Simulation summary

Compound  Case  Theory  Remark  Result
NH3 on RhAl(110) with mixed Al/Rh termination  cell cross-section 1.01 nm^2  RPBE//rev-vdW-DF2  not checked against measurements  mean adsorption energy per adsorbate (negative if bound) (1.0 per nm²) -0.45 eV; mean adsorption energy per adsorbate (negative if bound) (2.0 per nm²) -0.39 eV; mean adsorption energy per adsorbate (negative if bound) (3.0 per nm²) -0.29 eV; mean adsorption energy per adsorbate (negative if bound) (4.0 per nm²) -0.23 eV; mean adsorption energy per adsorbate (negative if bound) (4.9 per nm²) -0.15 eV
C6H6/Mo5Si3(110) adlayer system with Si termination  cell cross-section 1.68 nm^2  RPBE//rev-vdW-DF2  not checked against measurements  mean adsorption energy per adsorbate (negative if bound) (4.2 per nm²) 0.35 eV
adlayer of tmeda on Al/Ni-terminated NiAl(110)  1.64 nm² cell, tmeda: tetramethylethylenediamine  optB88-vdW//rev-vdW-DF2  not checked against measurements  mean adsorption energy per adsorbate (negative if bound) (0.6 per nm²) -1.66 eV; mean adsorption energy per adsorbate (negative if bound) (1.2 per nm²) -1.52 eV; mean adsorption energy per adsorbate (negative if bound) (1.8 per nm²) -1.30 eV; mean adsorption energy per adsorbate (negative if bound) (2.4 per nm²) -1.21 eV
an adlayer of vtms on Al-terminated θ-CuAl2(001)  1.83 nm² cell, vtms: vinyltrimethylsilane, SiC5H12  optB88-vdW//rev-vdW-DF2  not checked against measurements; the surface itself rearranges; a forced packing, past saturation  mean adsorption energy per adsorbate (negative if bound) (3.3 per nm²) -1.29 eV; mean adsorption energy per adsorbate (negative if bound) (3.8 per nm²) -0.91 eV; mean adsorption energy per adsorbate (negative if bound) (4.4 per nm²) -0.17 eV